CoMn (P4/mmm, tetragonal) was studied in rMS-RPBEl, where its volume equals 10.8 Å³/atom.
Within HSE06+D3, HfZrTiSe6 (P312, trigonal) (+1.5% biaxial strain in the (0001) plane) is found to have a strain along the (0001) plane normal of -0.621 %.
Within PBEsol, Hf3Mn2Pd (P4/mmm, tetragonal) (-1% biaxial strain in the (110) plane) is found to have a N(E) within ~0.2 eV of EF of 0.545 states/eV per atom, an elastic strain energy of 2.843 meV per atom and an average in-plane stress (σxx + σyy)/2 (tensile > 0) of -2.752 GPa.
Within PBEsol+DMFT, Pd2Pt2Al (I4/mmm, tetragonal) (+1% uniaxial strain along [100]) is found to have a maximum PM-phase persistent d-shell moment of 0.018 μ_B, a max. d-shell μ_inst of 0.693 μ_B and a quasiparticle mass renormalization of 1.006.
Within r2SCAN, MgHgZn2Te4 (Amm2, orthorhombic) is found to have a hole effective mass (harmonic mean over directions) of 0.181 mₑ.
Al4ZrTi2O12 (R-3, rhombohedral) was studied in HSE06, where its calculated bandgap equals 4.81 eV.
ordered In0.4Al0.6P (R3m, rhombohedral) (+1% biaxial strain in the (0001) plane) was studied in PBEsol, where its average electron effective mass equals 0.36 mₑ.
Within MACE-MPA-0 (machine-learned potential), Fe5PdNi6 (Cmmm, orthorhombic) (-4.5% uniaxial strain along [100]) is found to have a volume of 11.7 Å³/atom.
Within PBEsol, BaSrYSbO6 (I-4) is found to have an average electron effective mass of 0.43 mₑ.
CaPd5AlGa (Cmcm, orthorhombic) was studied in r2SCAN, where its mass density equals 8.770 g cm⁻³, its ⟨dNN⟩ equals 2.649 Å, its a-axis lattice constant equals 5.847 Å, its lattice parameter b equals 14.79 Å and its c-axis length equals 5.858 Å.
Within PBEsol, Pd6Cd (R-3, rhombohedral) (remark: without LO-TO splitting) is found to have an ω_max(Γ) of 209 cm^-1.
Within vdW-DF-cx, Ag8Cu (P-3m1, trigonal) (remark: doubtful: it includes the strain energy of another functional's geometry) is found to have a formation energy per atom of 0.04 eV/atom.
D022 zirconium trialuminide was studied in PET-OMat-S (machine-learned potential), where its modulus of rigidity (Hill average) equals 84.33 GPa, its Hill Young's modulus EH equals 197.5 GPa, its elastic stiffness coefficient c11 equals 196.4 GPa, its elastic stiffness coefficient c12 equals 81.43 GPa, its elastic stiffness coefficient c13 equals 38.03 GPa and its elastic stiffness coefficient c33 equals 196.2 GPa. As measured, ZrAl3 (phase not stated) has a Young's modulus of 196 GPa (phase of the measured sample not explicitly stated).
Within G0W0+BSE, tetragonal calcium titanate perovskite (+2.4% uniaxial strain along [100]) is found to have a lowest direct exciton binding energy of 0.481 eV and an index of refraction at 589 nm (excitons included) of 2.444. Measurements on unstrained CaTiO3 (perovskite, optically isometric) find a refractive index of 2.38 (at 589 nm, stabilised by a few per cent calcium aluminate in solid solution).
Within r2SCAN, Rb5RhTeO2 (P4/mmm, tetragonal) is found to have an elastic stiffness coefficient c44 of 8.38 GPa, a maximum spin magnetic moment on a single atom of 1.387 μ_B, a Poisson's ratio from the Hill-averaged bulk and shear moduli of 0.291, a vL (polycrystal) of 3.087 km/s, a speed of sound (shear waves, polycrystal) of 1.676 km/s and a ΘD (elastic) of 171.9 K.
Within HSE12s, Ba2HfGeO6 (P4/mmm, tetragonal) is found to have a calculated smallest valence-to-conduction band gap at the same k-point of 5.269 eV and a median photon energy of the optical transitions of 11.69 eV.